(100) orthorhombic YNiO₃ perovskite surface, film 8.2 angstroms in thickness; HSE; E_vac − E_VBM: 6.68 eV
Mg2AuIn [P4/mmm], Pb substituting for In, 1 in 8; PET-OMat-S (machine-learned potential); substitution energy E_sub: 0.13 eV
Ge₃As₂P [C2/m]; HSE06+D3; atomic volume: 23.1 A^3/atom
Ti₂NbTa₂C₅ [R3̄m], neutral missing Ta atom, 40-site supercell; mBEEF; density of electronic states g(E) within roughly 0.4 eV on either side of the Fermi level: 0.255 states/eV per atom
Mo3WO12 [Cm]; vdW-DF-C09 (remark: doubtful); hole effective mass mh* harmonically averaged over directions: 1.696 m_e
(112̄0) Al₄N₂PAs surface [P3m1], film 8.8 angstroms in thickness; r²SCAN; surface energy σ: 0.23 J/m2
CuIn₅ [I4/mcm], Au substituting for Cu, 1-in-4 replacement; PET-OMat-S (machine-learned potential); substitution energy E_sub: -0.69 eV
La₃ScO₆ [R3̄], neutral missing Sc atom (site 2 of 2), relative to the pure elements, supercell of 40 atoms; GGA-PBEsol; defect formation energy: 13.40 eV
(101̄0) Ta₂Nb surface [P3̄m1], film 8.0 angstroms in thickness; r²SCAN; freestanding-film absorptance A(589 nm): 19.27 %; freestanding-film absorptance A(193 nm): 15.53 %
Ta₇Cr₆, slab model of the (101̄1) surface, approximately 8 Å thick; r²SCAN; WF: 4.12 eV
CaH2F4 [Fddd], (010) surface, 12.6 Å film; HSE; calculated energy gap: 9.18 eV
In2Ga3AlAs6 [Pmm2], Sn substituting for As (site 4 of 4), 1 in 12; r²SCAN; substitution energy E_sub: 1.61 eV